Computed values

crystal; space group; functional; result
triclinic La5Rh3; P-1; r²SCAN; E_f -0.7 eV/atom
monoclinic Ni2PdBi4; C2/m; r²SCAN; "6p-projected electron count per Bi site in the occupied bands 3.2; occupied Bi 6p band centre relative to EF -3.09 eV"
orthorhombic Sr2MgAu; Amm2; r²SCAN; "imaginary part of the interband dielectric function at 0.5 eV 78; imaginary part of the interband dielectric function at 0.75 eV 53; imaginary part of the interband dielectric function at 1 eV 34; imaginary part of the interband dielectric function at 1.25 eV 20; imaginary part of the interband dielectric function at 1.5 eV 11; imaginary part of the interband dielectric function at 2 eV 5.9"
trigonal Ti9C2N4; P-3c1; r²SCAN; "stiffness matrix element C11 382 GPa; stiffness matrix element C12 179 GPa; stiffness matrix element C13 130 GPa; stiffness matrix element C33 432 GPa; stiffness matrix element C44 134 GPa; stiffness matrix element C14 7.3 GPa"
trigonal Sr2EuTe3; P-3m1; r2SCAN+rVV10; E_f -2.0 eV/atom
trigonal LiYPt2Ga2; P-3m1; r²SCAN; "free-carrier plasma frequency 5.92 eV; Fermi-surface rms average of vF 7.60 ×10⁵ m/s; ρλ 11.4 ×10⁻¹⁶ Ω m²; ωp,min 5.15 eV; plasma frequency along the direction where it is highest 6.27 eV; ρλ product along the best axis 10.5 ×10⁻¹⁶ Ω m²"
triclinic Rb2TlTiI6; P-1; r2SCAN+U+rVV10; "effective hole mass 18° away from the [101] direction 1.7 m0; effective hole mass 18° away from the [1−1−1] direction 6.2 m0; effective hole mass 25° away from the [11−1] direction 11 m0"
orthorhombic La3Rh2Pd2Ge4; Immm; r²SCAN; "L* 70; CIE a* 2; CIELAB b* -1; chroma (C*ab) 2"